First-principles data

PbCd5Se2S3Te in Cm by DFT (PBE) → computed energy band gap 0.73 eV
CaPbZrHfO6 in R3m by r²SCANh → computed energy band gap 4.92 eV